First-principles data

Compound & Space group & Case & Theory & Result \\
\hline
AlRu2Nb & Fm-3m & Co atom occupying an Al lattice site (Co(Al)), 1 out of 8 & GGA-PBEsol & electronic DOS in a window of about ±0.4 eV centered on the Fermi energy 0.342 states/eV per atom; degree of spin polarisation around EF -13.31 %; total spin moment ms of the cell 2.809 Bohr magnetons; max. atomic spin moment ms 1.913 Bohr magnetons \\
Pd2AuSnSb & P3m1 & Al substituting for Sn, 1 in 6 & GGA-PBEsol & electronic DOS in a window of about ±0.4 eV centered on the Fermi energy 0.382 states/eV per atom \\
Zr15TiCo8 & Imm2 & - & GGA-PBEsol & electronic DOS in a window of about ±0.4 eV centered on the Fermi energy 1.189 states/eV per atom \\
Ta6S11Br & P31m & pair in the close arrangement & rVV10 & electronic DOS in a window of about ±0.4 eV centered on the Fermi energy 0.558 states/eV per atom \\
SrPd3Au2 & P6/mmm & neutral Sr vacancy, 36-atom cell & r2SCAN+SOC & electronic DOS in a window of about ±0.4 eV centered on the Fermi energy 0.625 states/eV per atom \\
Ti4SiC2S & P-6m2 & - & LDA & electronic DOS in a window of about ±0.4 eV centered on the Fermi energy 0.369 states/eV per atom \\
NiCo4Rh2Ir & I4/mmm & - & GGA-PBEsol & electronic DOS in a window of about ±0.4 eV centered on the Fermi energy 1.420 states/eV per atom; degree of spin polarisation around EF -19.06 %; max. atomic spin moment ms 1.397 Bohr magnetons; mixing enthalpy with respect to I4/mmm IrRh2Ni5 and I4/mmm IrRh2Co5 -5.495 meV/atom \\
Y8Ge5S & I-4 & - & HSEsol & electronic DOS in a window of about ±0.4 eV centered on the Fermi energy 0.590 states/eV per atom \\